Q: What does PBEsol ΔSCF on r²SCAN+rVV10 geometries give for a C atom (in C6MoO6; bonded to O and Mo; 4.0 Å above the adsorbate-free surface's top heavy atom) of reacted Mo(CO)6 (turned into C6H2MoNO6 (with NH2 from the slab, on Si)) on a-Si3N4 with 4.3 NH2 sites and 4.3 NH sites per nm² of surface (coverage 0.86 per nm²) (remark: its lab check passed, but had no case like this; one small patch, and a learned potential made the glass; the surface is metastable, as it has a lower form; other products may be lower)?
A: The BE(C 1s) relative to E_vac of the surface prior to adsorption (single-line experimental calibration) is 290.40 eV.